Computed values

crystal; symmetry; system; method; remark; surface energy σ [J/m2]
GaBa(100); I4/mmm; 14.6 Å film; GGA-PBEsol; -; 0.69
Ti4MoC4; I4/m; (001) surface, 6.5 Å film; GGA-PBEsol; -; 1.92
Co2CdF6(10-10); P-31m; 17.9 Å film; LDA+U; doubtful: it includes the strain energy of another functional's geometry; 1.16
B20 AlPt(001); P213; 7.3 Å film; MEAM (force field); -; 1.26